Computed values

crystal & symmetry & case & measured & method & remark & VBM depth below vacuum [eV] \\
\hline
low quartz (silica) & - & (0001) surface, thickness t = 7.3 Å & SiO2 (amorphous): ionisation energy 9.4 eV & DFT (PBE) & - & 8.48 \\
LiNbO3 (lithium niobate) & - & slab model of the (10-11) surface, ca. 9 Å thick, outermost oxygen exchanged for sulfur & - & DFT (PBE) & - & 6.98 \\
Sn2SSe3 & Pm & sheet, 1 layer & - & PBE+D3(BJ) & doubtful & 6.10 \\
tolbachite (copper(II) chloride) & C2/m, no. 12 & nanosheet, 1-layer slab & - & r2SCAN+D3(BJ) & - & 7.10 \\
zircon-type thorium silicate(110) slab & - & thickness t = 5.0 Å & - & HSEsol & - & 7.90 \\
InGa2P3(010) slab & Imm2, no. 44 & thickness t = 17.7 Å & - & DFT (PBE) & - & 5.21 \\
wurtzite cadmium oxide(10-10) slab & - & thickness t = 12.6 Å & - & r2SCAN meta-GGA & - & 5.67 \\
Al3AsSb2 & P3m1 & (11-20) surface, 8.5 Å film & - & DFT (PBEsol) & - & 5.01 \\
Pb4SnSe4Te(11-20) slab & R3m, no. 160 & thickness t = 8.7 Å & - & DFT (PBEsol) & - & 4.59 \\
CaF2 (calcium fluoride) & Pnma, no. 62 & (010) surface, thickness t = 7.1 Å & CaF2 (Fm-3m): ionisation energy 11.96 eV (printed as work function, Fermi energy plus half the gap) & DFT (PBE) & - & 7.86 \\
BiSbSeTe2 & - & neutral V_Te center (site 3 of 4) in a sheet, 20-atom host supercell & - & PBEsol+D3(BJ) & doubtful & 4.91 \\
NiAs-type MgTe & P63/mmc & (10-10) surface, 14.5 Å film & - & r2SCAN meta-GGA & - & 5.95 \\
Ag2O (silver(I) oxide) & - & slab model of the (111) surface, roughly 11 angstroms thick & - & DFT (PBE) & - & 4.97 \\
In2GaSe3 & - & nanosheet & - & SCAN & doubtful & 6.09 \\
HfZrO4 & I41/a & (110) surface, 5.4 Å film & - & DFT (PBEsol) & - & 5.31 \\
Bi2Sb2STeSe4 & Pm & sheet, 1 layer & - & HSE06@PBE & doubtful & 5.90 \\